| Compound | Symmetry | Case | expt. | Method | Remark | Result |
|---|---|---|---|---|---|---|
| ordered Sn0.25Si0.25Ge0.5 | #26 | - | - | BEEF-vdW | - | calculated HOMO-LUMO energy gap ΔEHL 0.097 eV |
| Ta3NbC2N2 | #187 | - | - | PBEsol | - | bulk modulus K 325 GPa |
| AuAg4In | Cmmm | (100) surface, 8.2 Å film | - | BEEF-vdW | doubtful: it includes the strain energy of another functional's geometry | surface formation energy 0.74 J/m2 |
| RbSc5Te7Se | Cm | - | - | SOGGA | doubtful: it includes the strain energy of another functional's geometry | mixing enthalpy with respect to C2/m RbSc5Te8 and C2/m RbSc5Se8 -2.511 meV atom⁻¹ |
| chalcopyrite AgInSe2 | I-42d | - | band gap 1.24 eV (chalcopyrite) | HSE06 | - | calculated largest Eg near the Fermi energy 0.935 eV; calculated HOMO-LUMO energy gap ΔEHL 0.935 eV |
| Y3Cu4Si4 | C2/m | Zn substituting for Cu, 1 in 12 | - | PBEsol | - | lattice parameter a 7.665 Å; b-axis lattice constant 13.56 Å; c lattice constant 4.108 Å; average distance from the dopant site to its 5 nearest neighbors 2.515 Å; volume change per atom 0.545 % |
| Cr3GaC | #63 | - | - | BEEF-vdW | - | near-Fermi-level density of states (DOS, window half-width ≈ 0.2 eV) 1.048 states/eV per atom; largest atomic spin magnetic moment 0.000 Bohr magnetons |
| tetragonal dimagnesium cobalt pentahydride | - | neutral H vacancy defect (VH) (site 2 of 2), pure-element reservoirs, 32-atom supercell | - | MS1 | - | formation energy 1.13 eV |
| YPo | #225 | (001) facet, 15.6 Å thick film | - | r2SCAN | - | electron work function 3.27 eV |
| In5GaSe6 | #8 | - | - | r²SCAN+D3(BJ) | - | mean atomic volume 28.7 Å³/atom |
| Pt5S4Se3Te3 | P3m1 | neutral Te-on-S antisite (site 3 of 4), 45-atom cell, from the pure elements | - | HSE06+D3(BJ) | doubtful: it includes the strain energy of another functional's geometry | formation energy -0.48 eV |
| Sn3Ge4C | #156 | neutral Ge vacancy defect (VGe) (site 3 of 4), calculated in a cell of 32 atoms | - | PBEsol | - | near-Fermi-level density of states (DOS, window half-width ≈ 0.4 eV) 0.265 states/eV per atom |
| HgGa2Se2Te2 | #5 | - | - | HSE06 | - | lattice parameter a 8.379 Å; b-axis lattice constant 11.31 Å; c lattice constant 5.989 Å; density 6.050 g/cm^3; mean nearest-neighbour distance 2.532 Å; mean separation ⟨d⟩ between gallium and its 4 closest neighbors 2.533 Å |
| Rb2Sc2Bi2Se | #139 | - | - | MS-B86bl | - | near-Fermi-level density of states (DOS, window half-width ≈ 0.4 eV) 0.267 states/eV per atom |
| Au2AgSn | #123 | Cd at the Ag position (CdAg), 1 of 8 replaced | - | r2SCAN | - | near-Fermi-level density of states (DOS, window half-width ≈ 0.4 eV) 0.287 states/eV per atom |
| Hf2O | #58 | - | - | SevenNet-l3i5 (machine-learned potential) | - | mean atomic volume 15.4 Å³/atom |